GGA-PBEsol run on Sc2Ni2Si in Immm, Ga-for-Si substitution (Ga_Si), x_Ga = 25% finished: mean density of states in a window of roughly ±0.4 eV centred on E_F = 0.750 states/eV per atom
PET-MAD-S 1.6 (machine-learned potential) run on Mg2Ir5GaB2 in P4/mbm, Zn-for-Ga substitution (Zn_Ga), 1-in-4 replacement finished: substitution energy E_sub = 0.58 eV
HSE06 run on Cu2HgSnTe4 in I-42m, Ca-for-Cu substitution (Ca_Cu), 1-in-8 replacement (remark: doubtful: it includes the strain energy of another functional's geometry) finished: substitution energy E_sub = -1.50 eV
MS-PBEl run on SrPt3 in R-3m finished: mean density of states in a window of roughly ±0.4 eV centred on E_F = 0.571 states/eV per atom